Computed values

At the PBEsol level, rhombohedral Mg₂Pb₃S₃Se₂ [No. 166] shows a harmonic average of the effective mass of holes over crystal directions of 0.231 m0, a Hill shear modulus of 31.55 GPa, an E_VRH of 81.01 GPa, an elastic modulus C11 of 96.73 GPa and an elastic modulus C12 of 40.25 GPa.

According to r²SCAN, rhombohedral CaZnPH [No. 166] has a harmonic average of the effective mass of holes over crystal directions of 0.322 m0.

At the PBEsol level, monoclinic YAlN₂ [No. 12] shows a harmonic average of the effective mass of holes over crystal directions of 0.956 m0, a Hill shear modulus of 59.91 GPa, an E_VRH of 155.7 GPa, a Hill-averaged Poisson ratio of 0.299 and a longitudinal sound speed in the polycrystalline material of 6.941 km s⁻¹.

According to WC, rhombohedral SrLaNS [No. 160] has a harmonic average of the effective mass of holes over crystal directions of 1.110 m0.

According to TASK, trigonal Zr₂PtS₆ [No. 164] has a harmonic average of the effective mass of holes over crystal directions of 1.230 m0.

According to SG4, rhombohedral CaPS₃ [No. 148] (remark: doubtful) has a harmonic average of the effective mass of holes over crystal directions of 1.584 m0.

At the MS0 level, monoclinic La₃Tl₃Se₂STe₃ [No. 8] shows a harmonic average of the effective mass of holes over crystal directions of 0.336 m0 and an enthalpy of mixing ΔH_mix from the R3m end members LaTlSeTe and LaTlSTe of -0.101 meV/atom.

According to rVV10, triclinic Si₃GeS₄Se₄ [No. 1] (remark: doubtful) has a harmonic average of the effective mass of holes over crystal directions of 2.229 m0.

At the TASK level, trigonal MgHg₂Zn₅S₈ [No. 156] shows a harmonic average of the effective mass of holes over crystal directions of 0.647 m0.

At the LDA level, cubic Zr₄Rh₄Bi₃Sb [No. 215] shows a harmonic average of the effective mass of holes over crystal directions of 0.396 m0 and an enthalpy of mixing ΔH_mix from the F-43m end members ZrRhSb and ZrRhBi of 1.517 meV/atom.

At the PBEsol level, Cs2CaCd2Te4 [C2/m] shows a harmonic average of the effective mass of holes over crystal directions of 0.468 m0, a Hill shear modulus of 12.26 GPa, an E_VRH of 30.65 GPa, a Hill-averaged Poisson ratio of 0.250 and a longitudinal sound speed in the polycrystalline material of 2.651 km s⁻¹.

At the PBEsol level, monoclinic ScSbO₃ [No. 12] shows a harmonic average of the effective mass of holes over crystal directions of 1.427 m0.

At the r2SCAN+rVV10 level, rhombohedral BaIn₂PbO₆ [No. 148] (remark: doubtful) shows a harmonic average of the effective mass of holes over crystal directions of 2.050 m0.

At the TASK level, Ba2SrCaO4 [P2/m] shows a harmonic average of the effective mass of holes over crystal directions of 1.173 m0.

According to GLLB-SC, cubic Ba₃CaSe₄ [No. 221] has a harmonic average of the effective mass of holes over crystal directions of 0.545 m0.

At the r²SCAN level, ZnCdAl3GaO8 [P-1] (remark: doubtful) shows a harmonic average of the effective mass of holes over crystal directions of 1.347 m0.

At the GAM level, rhombohedral YCuOS [No. 166] shows a harmonic average of the effective mass of holes over crystal directions of 1.101 m0.

According to MVS, monoclinic In₃GaP₃Sb [No. 8] has a harmonic average of the effective mass of holes over crystal directions of 0.235 m0.

At the PBEsol level, tetragonal Rb₂LiZrOF₅ [No. 107] (remark: doubtful) shows a harmonic average of the effective mass of holes over crystal directions of 2.682 m0.

At the r²SCAN level, rhombohedral CaSnTe₂ [No. 166] shows a harmonic average of the effective mass of holes over crystal directions of 0.242 m0.

According to r²SCAN, KLiCdO2 [P3m1] has a harmonic average of the effective mass of holes over crystal directions of 1.079 m0.

According to PBEsol, monoclinic Sc₂SiGeO₇ [No. 8] (remark: doubtful) has a harmonic average of the effective mass of holes over crystal directions of 2.766 m0.

At the PBEsol level, trigonal SnGe₂O₆ [No. 162] (remark: doubtful) shows a harmonic average of the effective mass of holes over crystal directions of 2.380 m0.

At the SCAN level, triclinic W₂SeSTe₂ [No. 1] shows a harmonic average of the effective mass of holes over crystal directions of 1.178 m0.

At the LDA level, monoclinic Na₂Li₂HfO₄ [No. 12] (remark: doubtful) shows a harmonic average of the effective mass of holes over crystal directions of 1.305 m0.

At the LAK level, trigonal B₃PAsSb [No. 156] shows a harmonic average of the effective mass of holes over crystal directions of 0.259 m0.

According to vdW-DF-cx, ScAlO3 [Pmc21] has a harmonic average of the effective mass of holes over crystal directions of 0.992 m0.

At the LDA level, YScAlN3 [P3m1] (remark: doubtful: the gap is so narrow that the bands may be inverted) shows a harmonic average of the effective mass of holes over crystal directions of 0.414 m0.

At the PBEsol level, monoclinic magnesium hexafluorotitanate [No. 12] (remark: doubtful) shows a harmonic average of the effective mass of holes over crystal directions of 3.158 m0.

At the PBEsol level, tetragonal CsAgI₂ [No. 129] shows a harmonic average of the effective mass of holes over crystal directions of 0.590 m0, an elastic modulus C11 of 20.40 GPa, an elastic modulus C12 of 20.91 GPa, an elastic modulus C13 of 6.76 GPa and an elastic modulus C33 of 27.49 GPa.

At the r²SCAN level, tetragonal RbMg₄Sb₃ [No. 123] shows a harmonic average of the effective mass of holes over crystal directions of 0.557 m0.

At the r²SCAN level, La3Tl3S3TeSe2 [Cm] shows a harmonic average of the effective mass of holes over crystal directions of 0.436 m0, a highest phonon frequency at q = 0 for the cell used in the calculation of 222.8 cm^-1 and an enthalpy of mixing ΔH_mix from the R3m end members LaTlSSe and LaTlSTe of 2.523 meV/atom.